Calculated properties

[DFT (LDA)] perovskite SrTiO3 with 1 La for Sr and 1 Na for Sr in 8 formula units, lowest arrangement found, stress-free, space group P-4m2, pseudocubic axes a ≤ b ≤ c, single domain at 0 K and fixed strain (remark: the same calculation in r2SCAN+rVV10 missed its lab check; functionals disagree on whether it's polar; omits the quantum motion that keeps real SrTiO3 non-polar): effective dielectric constant along the c axis over a ±1 MV/cm field range = 170, induced dipole moment per unit volume along c in a 1 MV/cm field = 14.98 μC cm⁻², charged energy density for a c-axis field of 1 MV/cm = 5.99 J/cm³
[r2SCAN+rVV10 with PBEsol's Born charges and ε∞] (Ga + W)-doped rutile TiO2 (8-f.u. cell, Ti sites substituted with 2 Ga and 1 W), configuration: lowest energy found, geometry: stress-free, space group: C2, axes: ideal rutile with a ≤ b, single domain, 0 K, fixed strain (remark: this method missed its lab check; functionals disagree on whether it's polar; seems to include a switch that may be irreversible; the cell is polar, so this may be a frozen ferroelectric's response; undoped rutile TiO2 comes out much too soft): relative permittivity εr in the b direction from the D–E chord between ±1 MV/cm = 197, induced dipole moment per unit volume along b at 1 MV/cm (dielectrically stiffer sense) = 10.58 μC cm⁻², energy-storage density W at E = 1 MV/cm (E ∥ b, stiffer polarity) = 4.04 J/cm³, induced polarisation along the b axis at 1 MV/cm (softer polarity) = 24.15 μC cm⁻², ESD at 1 MV/cm along b (softer bias polarity) = 4.17 J/cm³
[r2SCAN+rVV10 with PBEsol's Born charges and ε∞] Ba-substituted perovskite SrTiO3 (1 Ba on Sr sites per 4 formula units), (001) film clamped to the lattice of LaNiO3, space group Cmm2, pseudocubic axes a ≤ b, single domain at 0 K and fixed strain (remark: this method missed its lab check; for one orientation of the dopants; the cell is polar, so this may be a frozen ferroelectric's response; omits the quantum motion that keeps real SrTiO3 non-polar): large-signal out-of-plane permittivity over ±1 MV/cm = 34.5, field-induced polarization perpendicular to the film at 1 MV/cm, for the stiffer field polarity = 2.96 μC cm⁻², energy-storage density W at 1 MV/cm normal to the film in the stiffer sense = 1.50 J/cm³
[r2SCAN+rVV10 with PBEsol's Born charges and ε∞] Hf-substituted perovskite BaTiO3 (4 Hf on Ti sites per 8 formula units), one quasi-random cell, stress-free, space group Cc, pseudocubic axes a ≤ b ≤ c, single domain at 0 K and fixed strain (remark: this method missed its lab check; the cell is polar, so this may be a frozen ferroelectric's response): effective dielectric constant along the c axis over a ±1 MV/cm field range = 49.1, field-induced polarization at 1 MV/cm along c (stiffer field polarity) = 4.10 μC cm⁻², U_stored (1 MV/cm, E ∥ c, stiffer polarity) = 1.99 J/cm³, field-induced polarization at 1 MV/cm along c (softer field polarity) = 4.43 μC cm⁻², stored energy density W at E = 1 MV/cm (E ∥ c, softer sense) = 2.21 J/cm³
[DFT-PBEsol] rutile TiO2 with 2 Al for Ti and 1 O vacancy in 16 formula units, lowest arrangement found, (110) film at -1% biaxial strain, space group Fmm2, the ideal rutile cell's axes a ≤ b, single domain at 0 K and fixed strain (remark: the same calculation in r2SCAN+rVV10 missed its lab check; the rutile cell can't hold a distortion that may lower it; functionals disagree on how polar it is; for one orientation of the dopants; seems to include a switch that may be irreversible; the cell is polar, so this may be a frozen ferroelectric's response; undoped rutile TiO2 comes out much too soft): large-signal out-of-plane permittivity over ±1 MV/cm = 163, field-induced polarization perpendicular to the film at 1 MV/cm, for the stiffer field polarity = 5.03 μC cm⁻², energy-storage density W at 1 MV/cm normal to the film in the stiffer sense = 2.28 J/cm³
[DFT (LDA)] TiO2 (anatase, 8 f.u.) with 4 of the Ti sites occupied by La and 2 of the O sites vacant, most stable ordering identified (P21/c), optimized at zero stress, undistorted anatase axes labeled so that a ≤ b, single-domain state at 0 K and fixed strain (remark: the same calculation in r2SCAN+rVV10 missed its lab check; the anatase cell is probably only metastable; the anatase cell is partly reconstructed): relative permittivity εr in the b direction from the D–E chord between ±1 MV/cm = 15.2, induced dipole moment per unit volume along b in a 1 MV/cm field = 1.25 μC cm⁻², energy storage density at 1 MV/cm along b = 0.62 J/cm³
[r2SCAN+rVV10 with PBEsol's Born charges and ε∞] SrTiO3 (perovskite, 8 f.u.) with 1 Ga-for-Ti and 1 Nb-for-Ti substitutions, minimum-energy configuration among those sampled, fully optimized, P1 symmetry, a ≤ b ≤ c in pseudocubic notation, monodomain, clamped-cell response at 0 K (remark: this method missed its lab check; seems to include a switch that may be irreversible; the cell is polar, so this may be a frozen ferroelectric's response; omits the quantum motion that keeps real SrTiO3 non-polar): effective dielectric constant along the c axis over a ±1 MV/cm field range = 173, field-induced polarization at 1 MV/cm along c (stiffer field polarity) = 12.87 μC cm⁻², U_stored (1 MV/cm, E ∥ c, stiffer polarity) = 4.28 J/cm³, field-induced polarization at 1 MV/cm along c (softer field polarity) = 17.58 μC cm⁻², stored energy density W at E = 1 MV/cm (E ∥ c, softer sense) = 4.46 J/cm³
[DFT-PBEsol] rutile TiO2 with 2 La for Ti and 1 O vacancy in 8 formula units, lowest arrangement found, (101) film clamped to the lattice of MoO2, space group P1, the ideal rutile cell's axes, single domain at 0 K and fixed strain (remark: the same calculation in r2SCAN+rVV10 missed its lab check; the rutile cell is probably only metastable; the rutile cell is partly reconstructed; for one orientation of the dopants; undoped rutile TiO2 comes out much too soft): large-signal out-of-plane permittivity over ±1 MV/cm = 32.2, field-induced polarization perpendicular to the film at 1 MV/cm, for the stiffer field polarity = 2.75 μC cm⁻², energy-storage density W at 1 MV/cm normal to the film in the stiffer sense = 1.37 J/cm³
[DFT-PBEsol] perovskite-phase SrTiO3, (001) film clamped to the lattice of SrRuO3, space group Cc, pseudocubic axes a ≤ b, single domain at 0 K and fixed strain (remark: the same calculation in r2SCAN+rVV10 missed its lab check; functionals disagree on how polar it is; seems to include a switch that may be irreversible; the cell is polar, so this may be a frozen ferroelectric's response; its symmetry isn't settled; omits the quantum motion that keeps real SrTiO3 non-polar): large-signal out-of-plane permittivity over ±1 MV/cm = 237, field-induced polarization perpendicular to the film at 1 MV/cm, for the stiffer field polarity = 10.99 μC cm⁻², energy-storage density W at 1 MV/cm normal to the film in the stiffer sense = 4.49 J/cm³
[DFT-PBEsol] gadolinium-doped TiO2 anatase (2 Gd in place of titanium and 1 vacant oxygen site in 8 formula units), most stable configuration found, cell and ions fully relaxed, P1 symmetry, ideal anatase axes (a ≤ b), single-domain response at fixed strain, T = 0 K (remark: the same calculation in r2SCAN+rVV10 missed its lab check; the anatase cell is probably only metastable; the anatase cell is partly reconstructed): effective dielectric constant along the c axis over a ±1 MV/cm field range = 23.8, field-induced polarization at 1 MV/cm along c (stiffer field polarity) = 2.01 μC cm⁻², U_stored (1 MV/cm, E ∥ c, stiffer polarity) = 1.00 J/cm³, field-induced polarization at 1 MV/cm along c (softer field polarity) = 2.03 μC cm⁻², stored energy density W at E = 1 MV/cm (E ∥ c, softer sense) = 1.01 J/cm³
[DFT (LDA)] TiO2 in the rutile structure, (110) film strained 25% of the way to the lattice of MoO2, space group Imma, the ideal rutile cell's axes a ≤ b, single domain at 0 K and fixed strain (remark: the same calculation in r2SCAN+rVV10 missed its lab check; undoped rutile TiO2 comes out much too soft): large-signal out-of-plane permittivity over ±1 MV/cm = 115, field-induced polarization perpendicular to the film at 1 MV/cm = 10.13 μC cm⁻², stored energy density at an out-of-plane field of 1 MV/cm = 4.83 J/cm³
[DFT (LDA)] TiO2/GeO2 superlattice (rutile phase, (110) stacking), 1 and 1 cation planes in turn, stress-free, space group Pmmm, the ideal rutile cell's axes a ≤ b, single domain at 0 K and fixed strain (remark: the same calculation in r2SCAN+rVV10 missed its lab check; functionals disagree on whether it's polar; undoped rutile TiO2 comes out much too soft): cross-plane relative permittivity εr between applied fields of ±1 MV/cm = 27.5, out-of-plane polarisation induced by a field of 1 MV/cm = 2.35 μC cm⁻², out-of-plane ESD at 1 MV/cm = 1.18 J/cm³
[DFT (LDA)] TiO2/ZrO2 superlattice (rutile phase, (001) stacking), 5 and 1 cation planes in turn, stress-free, space group Cmcm, the ideal rutile cell's axes a ≤ b, single domain at 0 K and fixed strain (remark: the same calculation in r2SCAN+rVV10 missed its lab check; the rutile cell can't hold a distortion that may lower it; undoped rutile TiO2 comes out much too soft): cross-plane relative permittivity εr between applied fields of ±1 MV/cm = 237, out-of-plane polarisation induced by a field of 1 MV/cm = 20.89 μC cm⁻², out-of-plane ESD at 1 MV/cm = 8.72 J/cm³
[DFT-PBEsol] Zr-substituted perovskite SrTiO3 (2 Zr on Ti sites per 8 formula units), one quasi-random cell, stress-free, space group Cc, pseudocubic axes a ≤ b ≤ c, single domain at 0 K and fixed strain (remark: the same calculation in r2SCAN+rVV10 missed its lab check; seems to include a switch that may be irreversible; the cell is polar, so this may be a frozen ferroelectric's response; omits the quantum motion that keeps real SrTiO3 non-polar): relative permittivity εr in the b direction from the D–E chord between ±1 MV/cm = 189, induced dipole moment per unit volume along b at 1 MV/cm (dielectrically stiffer sense) = 7.98 μC cm⁻², energy-storage density W at E = 1 MV/cm (E ∥ b, stiffer polarity) = 3.49 J/cm³, induced polarisation along the b axis at 1 MV/cm (softer polarity) = 25.24 μC cm⁻², ESD at 1 MV/cm along b (softer bias polarity) = 3.55 J/cm³
[r2SCAN+rVV10 with PBEsol's Born charges and ε∞] TiO2 in the rutile structure, (100) film strained 50% of the way to the lattice of IrO2, space group Pnn2, the ideal rutile cell's axes, single domain at 0 K and fixed strain (remark: this method missed its lab check; functionals give different space groups; the cell is polar, so this may be a frozen ferroelectric's response; undoped rutile TiO2 comes out much too soft): large-signal out-of-plane permittivity over ±1 MV/cm = 220, field-induced polarization perpendicular to the film at 1 MV/cm = 19.36 μC cm⁻², stored energy density at an out-of-plane field of 1 MV/cm = 10.66 J/cm³
[r2SCAN+rVV10 with PBEsol's Born charges and ε∞] rutile TiO2 with 1 Be for Ti and 2 Ta for Ti in 8 formula units, lowest arrangement found, stress-free, space group Cm, the ideal rutile cell's axes a ≤ b, single domain at 0 K and fixed strain (remark: this method missed its lab check; the rutile cell is partly reconstructed; the field probably drives it into or near another form; the cell is polar, so this may be a frozen ferroelectric's response; undoped rutile TiO2 comes out much too soft): relative permittivity εr in the b direction from the D–E chord between ±1 MV/cm = 144, induced dipole moment per unit volume along b at 1 MV/cm (dielectrically stiffer sense) = 7.52 μC cm⁻², energy-storage density W at E = 1 MV/cm (E ∥ b, stiffer polarity) = 3.59 J/cm³, induced polarisation along the b axis at 1 MV/cm (softer polarity) = 17.71 μC cm⁻², ESD at 1 MV/cm along b (softer bias polarity) = 11.61 J/cm³
[DFT (LDA)] perovskite CaHfO3, (111) film at 0% biaxial strain, space group P21/c, pseudocubic axes a ≤ b ≤ c, single domain at 0 K and fixed strain (remark: not checked against measurements): large-signal out-of-plane permittivity over ±1 MV/cm = 30.3, field-induced polarization perpendicular to the film at 1 MV/cm = 2.60 μC cm⁻², stored energy density at an out-of-plane field of 1 MV/cm = 1.30 J/cm³
[DFT-PBEsol] SrTiO3 (perovskite, 8 f.u.) with 1 In-for-Ti and 1 Ta-for-Ti substitutions, minimum-energy configuration among those sampled, fully optimized, P1 symmetry, a ≤ b ≤ c in pseudocubic notation, monodomain, clamped-cell response at 0 K (remark: the same calculation in r2SCAN+rVV10 missed its lab check; functionals give different space groups; seems to include a switch that may be irreversible; the cell is polar, so this may be a frozen ferroelectric's response; omits the quantum motion that keeps real SrTiO3 non-polar): large-signal permittivity along a over ±1 MV/cm = 182, change in a-axis polarization from 0 to 1 MV/cm for the field polarity with the smaller response = 9.51 μC cm⁻², energy-storage density W at E = 1 MV/cm (E ∥ a, stiffer sense) = 3.90 J/cm³, induced polarization P_ind (1 MV/cm, E ∥ a, softer sense) = 22.50 μC cm⁻², Wst (1 MV/cm, E ∥ a, softer sense) = 3.80 J/cm³
[DFT (LDA)] Ruddlesden-Popper Sr2TiO4, (001) film at -1% biaxial strain, space group I4/mmm, the ideal Ruddlesden-Popper cell's axes a ≤ b, single domain at 0 K and fixed strain (remark: the same calculation in r2SCAN+rVV10 missed its lab check): large-signal out-of-plane permittivity over ±1 MV/cm = 19.8, field-induced polarization perpendicular to the film at 1 MV/cm = 1.67 μC cm⁻², stored energy density at an out-of-plane field of 1 MV/cm = 0.83 J/cm³
[DFT (LDA)] Zr-alloyed anatase TiO2 with 5 Zr on the Ti sublattice per 8 formula units, stress-free P2 structure, one SQS configuration, indexed on the ideal anatase cell with a ≤ b, 0 K single-domain value at constant strain (remark: the same calculation in r2SCAN+rVV10 missed its lab check): relative permittivity εr in the b direction from the D–E chord between ±1 MV/cm = 25.4, induced dipole moment per unit volume along b at 1 MV/cm (dielectrically stiffer sense) = 2.15 μC cm⁻², energy-storage density W at E = 1 MV/cm (E ∥ b, stiffer polarity) = 1.07 J/cm³, induced polarisation along the b axis at 1 MV/cm (softer polarity) = 2.17 μC cm⁻², ESD at 1 MV/cm along b (softer bias polarity) = 1.09 J/cm³
[DFT (LDA)] perovskite-type SrTiO3 incorporating 1 Al on the Ti sublattice and 1 H in the interstices per 8 formula units, minimum-energy configuration among those sampled, fully optimized, P1 symmetry, a ≤ b ≤ c in pseudocubic notation, monodomain, clamped-cell response at 0 K (remark: the same calculation in r2SCAN+rVV10 missed its lab check; the cell is polar, so this may be a frozen ferroelectric's response; omits the quantum motion that keeps real SrTiO3 non-polar): effective dielectric constant along the c axis over a ±1 MV/cm field range = 131, field-induced polarization at 1 MV/cm along c (stiffer field polarity) = 11.46 μC cm⁻², U_stored (1 MV/cm, E ∥ c, stiffer polarity) = 4.75 J/cm³, field-induced polarization at 1 MV/cm along c (softer field polarity) = 11.48 μC cm⁻², stored energy density W at E = 1 MV/cm (E ∥ c, softer sense) = 4.75 J/cm³
[DFT-PBEsol] (Mg + F)-doped rutile TiO2 (16-f.u. cell, 1 Ti replaced with Mg, 2 O replaced with F), single-domain Cm phase, lowest-energy configuration sampled, clamped at its stress-free lattice, 0 K, parent rutile axes ordered a ≤ b (remark: the same calculation in r2SCAN+rVV10 missed its lab check; functionals disagree on whether it's polar; the soft mode is very sensitive to the pseudopotentials; the cell is polar, so this may be a frozen ferroelectric's response; undoped rutile TiO2 comes out much too soft): relative permittivity εr in the b direction from the D–E chord between ±1 MV/cm = 188, induced dipole moment per unit volume along b at 1 MV/cm (dielectrically stiffer sense) = 16.29 μC cm⁻², energy-storage density W at E = 1 MV/cm (E ∥ b, stiffer polarity) = 5.91 J/cm³, induced polarisation along the b axis at 1 MV/cm (softer polarity) = 16.75 μC cm⁻², ESD at 1 MV/cm along b (softer bias polarity) = 5.92 J/cm³
[r2SCAN+rVV10 with PBEsol's Born charges and ε∞] Zr-doped rutile TiO2 (6 Zr replacing Ti in 8 formula units), 1 SQS, zero stress, SG Cm, ideal rutile axes a ≤ b, single domain, 0 K, const. strain (remark: this method missed its lab check; the cell is polar, so this may be a frozen ferroelectric's response; undoped rutile TiO2 comes out much too soft): relative permittivity εr in the b direction from the D–E chord between ±1 MV/cm = 47.0, induced dipole moment per unit volume along b at 1 MV/cm (dielectrically stiffer sense) = 4.01 μC cm⁻², energy-storage density W at E = 1 MV/cm (E ∥ b, stiffer polarity) = 1.98 J/cm³, induced polarisation along the b axis at 1 MV/cm (softer polarity) = 4.14 μC cm⁻², ESD at 1 MV/cm along b (softer bias polarity) = 2.07 J/cm³
[r2SCAN+rVV10 with PBEsol's Born charges and ε∞] rutile TiO2 with 1 Sn for Ti in 8 formula units, (110) film at 0% biaxial strain, space group C2/m, the ideal rutile cell's axes a ≤ b, single domain at 0 K and fixed strain (remark: this method missed its lab check; undoped rutile TiO2 comes out much too soft): large-signal out-of-plane permittivity over ±1 MV/cm = 168, field-induced polarization perpendicular to the film at 1 MV/cm = 14.75 μC cm⁻², stored energy density at an out-of-plane field of 1 MV/cm = 6.50 J/cm³
[r2SCAN+rVV10 with PBEsol's Born charges and ε∞] rutile TiO2, (110) film at +2% biaxial strain, space group Ima2, the ideal rutile cell's axes a ≤ b, single domain at 0 K and fixed strain (remark: this method missed its lab check; functionals disagree on how polar it is; the cell is polar, so this may be a frozen ferroelectric's response; undoped rutile TiO2 comes out much too soft): large-signal out-of-plane permittivity over ±1 MV/cm = 129, field-induced polarization perpendicular to the film at 1 MV/cm = 11.31 μC cm⁻², stored energy density at an out-of-plane field of 1 MV/cm = 5.46 J/cm³
[r2SCAN+rVV10 with PBEsol's Born charges and ε∞] perovskite-phase BaSnO3, (001)-oriented film under +1% biaxial strain, space group P4/mmm, pseudocubic axes with a ≤ b, single domain, 0 K, constant strain (remark: not checked against measurements): large-signal out-of-plane permittivity over ±1 MV/cm = 17.7, field-induced polarization perpendicular to the film at 1 MV/cm = 1.47 μC cm⁻², stored energy density at an out-of-plane field of 1 MV/cm = 0.74 J/cm³
[r2SCAN+rVV10 with PBEsol's Born charges and ε∞] rutile TiO2 with 2 La for Ti and 1 Mo for Ti in 8 formula units, lowest arrangement found, stress-free, space group P1, the ideal rutile cell's axes a ≤ b, single domain at 0 K and fixed strain (remark: this method missed its lab check; the rutile cell is partly reconstructed; the cell is polar, so this may be a frozen ferroelectric's response; undoped rutile TiO2 comes out much too soft): relative permittivity εr in the b direction from the D–E chord between ±1 MV/cm = 43.9, induced dipole moment per unit volume along b at 1 MV/cm (dielectrically stiffer sense) = 3.64 μC cm⁻², energy-storage density W at E = 1 MV/cm (E ∥ b, stiffer polarity) = 1.75 J/cm³, induced polarisation along the b axis at 1 MV/cm (softer polarity) = 3.96 μC cm⁻², ESD at 1 MV/cm along b (softer bias polarity) = 1.95 J/cm³
[DFT (LDA)] rocksalt MgO with 2 Mg replaced by Be in a supercell of 16 formula units, one quasi-random cell, (001) film at -1% biaxial strain, space group P1, pseudocubic axes a ≤ b, single domain at 0 K and fixed strain (remark: not checked against measurements; r2SCAN+rVV10 misses the rise in permittivity seen in real (Be,Mg)O films): large-signal out-of-plane permittivity over ±1 MV/cm = 10.4, field-induced polarization perpendicular to the film at 1 MV/cm = 0.83 μC cm⁻², stored energy density at an out-of-plane field of 1 MV/cm = 0.41 J/cm³
[r2SCAN+rVV10 with PBEsol's Born charges and ε∞] lutetium-doped TiO2 anatase (2 Lu in place of titanium and 1 vacant oxygen site in 12 formula units), most stable configuration found, cell and ions fully relaxed, P1 symmetry, ideal anatase axes (a ≤ b), single-domain response at fixed strain, T = 0 K (remark: this method missed its lab check): large-signal permittivity along a over ±1 MV/cm = 48.2, change in a-axis polarization from 0 to 1 MV/cm for the field polarity with the smaller response = 3.85 μC cm⁻², energy-storage density W at E = 1 MV/cm (E ∥ a, stiffer sense) = 1.86 J/cm³, induced polarization P_ind (1 MV/cm, E ∥ a, softer sense) = 4.51 μC cm⁻², Wst (1 MV/cm, E ∥ a, softer sense) = 2.27 J/cm³
[DFT-PBEsol] rocksalt MgO with 4 Mg replaced by Be in a supercell of 16 formula units, one quasi-random cell, (001) film clamped to the lattice of VN, space group P1, pseudocubic axes a ≤ b, single domain at 0 K and fixed strain (remark: not checked against measurements; r2SCAN+rVV10 misses the rise in permittivity seen in real (Be,Mg)O films): large-signal out-of-plane permittivity over ±1 MV/cm = 13.3, field-induced polarization perpendicular to the film at 1 MV/cm = 1.09 μC cm⁻², stored energy density at an out-of-plane field of 1 MV/cm = 0.54 J/cm³
[DFT (LDA)] perovskite (SrTiO3)_4 containing 1 Sr-site La and 1 Ti-site Al, most stable configuration considered, (001) epilayer with -3% biaxial strain, P2 symmetry, pseudocubic axes ordered so that a ≤ b, one domain, fixed cell, 0 K (remark: the same calculation in r2SCAN+rVV10 missed its lab check; for one orientation of the dopants; omits the quantum motion that keeps real SrTiO3 non-polar): large-signal out-of-plane permittivity over ±1 MV/cm = 82.1, field-induced polarization perpendicular to the film at 1 MV/cm, for the stiffer field polarity = 7.09 μC cm⁻², energy-storage density W at 1 MV/cm normal to the film in the stiffer sense = 3.38 J/cm³
[DFT-PBEsol] Si-doped rutile TiO2 (1 Si replacing Ti in 8 formula units), monodomain P-1 phase in a (101) film epitaxially constrained to the IrO2 lattice, referred to ideal rutile axes, fixed strain, T = 0 K (remark: the same calculation in r2SCAN+rVV10 missed its lab check; undoped rutile TiO2 comes out much too soft): large-signal out-of-plane permittivity over ±1 MV/cm = 129, field-induced polarization perpendicular to the film at 1 MV/cm = 11.32 μC cm⁻², stored energy density at an out-of-plane field of 1 MV/cm = 5.37 J/cm³